LaAl3O6 [C2/m] by r²SCAN → ρ 4.45 g/cc, signed distance to the hull of all other phases (positive above) 89 meV per atom, cohesive energy E_c 6.55 eV per atom
La3Ge6N11 [P4bm] by r²SCAN → ρ 5.89 g/cc, signed distance to the hull of all other phases (positive above) -31 meV per atom, cohesive energy E_c 5.09 eV per atom
Ni11Ba12O33 [No. 155] by r2SCAN+U → ρ 6.11 g/cc, signed distance to the hull of all other phases (positive above) 7 meV per atom
CaP [No. 225] by r²SCAN → ρ 2.35 g/cc, cohesive energy E_c 3.57 eV per atom, density of states at the Fermi level 1.047 per eV per atom
CdGe2Te2Br2 [No. 164] by r²SCAN → ρ 5.24 g/cc, signed distance to the hull of all other phases (positive above) 1 meV per atom, cohesive energy E_c 2.78 eV per atom
rutile OsO2 by r²SCAN → ρ 11.59 g/cc, signed distance to the hull of all other phases (positive above) -33 meV per atom, cohesive energy E_c 5.65 eV per atom, density of states at the Fermi level 0.35 per eV per atom; vs expt.: density 11.4 g/cm³ (rutile), cohesive energy 5.47 eV per atom (heats of formation)
Ga2GeTe [No. 122] by r2SCAN+rVV10 → ρ 5.39 g/cc, signed distance to the hull of all other phases (positive above) -15 meV per atom, cohesive energy E_c 3.38 eV per atom
InYNa2Se4 [No. 13] by r²SCAN → ρ 4.74 g/cc, cohesive energy E_c 3.78 eV per atom
BiSr2Br [No. 166] by r2SCAN+rVV10 → ρ 5.21 g/cc, signed distance to the hull of all other phases (positive above) 72 meV per atom, cohesive energy E_c 3.57 eV per atom
Rb6O [No. 12] by optB86b-vdW → ρ 2.09 g/cc, signed distance to the hull of all other phases (positive above) 25 meV per atom, density of states at the Fermi level 0.57 per eV per atom
Sn4Pd2Rh [No. 166] by r²SCAN → ρ 8.99 g/cc, signed distance to the hull of all other phases (positive above) 61 meV per atom, cohesive energy E_c 4.21 eV per atom, density of states at the Fermi level 0.34 per eV per atom
Lu3O4Br [Cmcm] by r²SCAN → ρ 8.57 g/cc, signed distance to the hull of all other phases (positive above) 10 meV per atom, cohesive energy E_c 6.80 eV per atom
NOPF6 [No. 2] by r2SCAN+rVV10 → ρ 2.85 g/cc, signed distance to the hull of all other phases (positive above) -46 meV per atom, cohesive energy E_c 3.98 eV per atom
YGa2 [P6/mmm] by r²SCAN → ρ 6.07 g/cc, signed distance to the hull of all other phases (positive above) -61 meV per atom, cohesive energy E_c 4.04 eV per atom, density of states at the Fermi level 0.36 per eV per atom
NbTiYO6 [No. 14] by r²SCAN → ρ 5.12 g/cc, signed distance to the hull of all other phases (positive above) 7 meV per atom, cohesive energy E_c 7.00 eV per atom
Sc4Te3I2 [No. 164] by vdW-DF-cx → ρ 5.48 g/cc, signed distance to the hull of all other phases (positive above) 34 meV per atom, density of states at the Fermi level 0.61 per eV per atom
Y2NbRu2 [C2/c] by r²SCAN → ρ 7.35 g/cc, signed distance to the hull of all other phases (positive above) 6 meV per atom, cohesive energy E_c 5.79 eV per atom, density of states at the Fermi level 0.73 per eV per atom
NaMo3Tc3Te6Se2 [R3] by r2SCAN+rVV10 → ρ 7.13 g/cc, signed distance to the hull of all other phases (positive above) -8 meV per atom, cohesive energy E_c 4.46 eV per atom
Lu7BiMo4O24 [P2] by r2SCAN+U → ρ 8.41 g/cc, signed distance to the hull of all other phases (positive above) 10 meV per atom
BeMnB3 [No. 10] by r²SCAN → ρ 4.21 g/cc, signed distance to the hull of all other phases (positive above) 132 meV per atom, cohesive energy E_c 5.24 eV per atom, density of states at the Fermi level 0.12 per eV per atom
Ga2Fe2As2O9 [No. 55] by r2SCAN+U → ρ 4.87 g/cc, signed distance to the hull of all other phases (positive above) 13 meV per atom
ZnTiGe [No. 129] by r²SCAN → ρ 6.66 g/cc, signed distance to the hull of all other phases (positive above) 73 meV per atom, cohesive energy E_c 3.71 eV per atom, density of states at the Fermi level 0.43 per eV per atom
Hf5Ge3B [No. 193] by r²SCAN → ρ 12.00 g/cc, signed distance to the hull of all other phases (positive above) 10 meV per atom, cohesive energy E_c 6.32 eV per atom, density of states at the Fermi level 0.53 per eV per atom
MgSn2Sb3 [Immm] by r²SCAN → ρ 6.20 g/cc, signed distance to the hull of all other phases (positive above) 112 meV per atom, cohesive energy E_c 2.69 eV per atom, density of states at the Fermi level 0.56 per eV per atom
Cd3SeS2 [No. 139] by r2SCAN+rVV10 → ρ 6.36 g/cc, signed distance to the hull of all other phases (positive above) 56 meV per atom, cohesive energy E_c 2.85 eV per atom
Ag2Li3F4 [No. 166] by r²SCAN → ρ 5.63 g/cc, signed distance to the hull of all other phases (positive above) 11 meV per atom, cohesive energy E_c 3.94 eV per atom, density of states at the Fermi level 0.03 per eV per atom
MgTi3O [P4/mmm] by r²SCAN → ρ 4.15 g/cc, signed distance to the hull of all other phases (positive above) 172 meV per atom, cohesive energy E_c 4.77 eV per atom, density of states at the Fermi level 0.42 per eV per atom
Pd2MgLi2 [No. 166] by rev-vdW-DF2 → ρ 5.56 g/cc, signed distance to the hull of all other phases (positive above) 41 meV per atom, density of states at the Fermi level 0.29 per eV per atom
Al3Be2BS8 [No. 81] by r²SCAN → ρ 2.40 g/cc, signed distance to the hull of all other phases (positive above) 26 meV per atom, cohesive energy E_c 4.52 eV per atom
V4RhCr3Ca8O24 [No. 2] by r²SCAN → ρ 4.55 g/cc, signed distance to the hull of all other phases (positive above) 42 meV per atom, cohesive energy E_c 5.80 eV per atom
brownmillerite-type Fe2Sr2O5 [No. 46] by r2SCAN+U → ρ 4.98 g/cc, signed distance to the hull of all other phases (positive above) -17 meV per atom
CuRb3SiTe4 [No. 19] by r²SCAN → ρ 4.32 g/cc, signed distance to the hull of all other phases (positive above) 36 meV per atom, cohesive energy E_c 2.97 eV per atom